formula  symmetry  method  result
CrLi₂O₃  C2/c  r2SCAN+U  electron density-of-states effective mass 11 m_e; electron effective density of states (Nc) at 300 K 9.5e+20 per cm³; gap to the next-higher conduction band in the same spin channel 0.00 eV; hole effective mass 4.5 m_e; hole density-of-states effective mass 4.5 m_e; VB effective density of states at 300 K 2.4e+20 per cm³
GeO  P212121  r2SCAN meta-GGA  mh* (∥ b) 0.57 m_e; mh* along a 1.4 m_e; c-axis hole mass mh,c 2.0 m_e